Computed values

GGA-PBEsol gives the (100) surface of Ga₂AlP₃ in I4̄m2 (5.8 Å slab) a conduction band minimum below the vacuum level of 5.2 eV.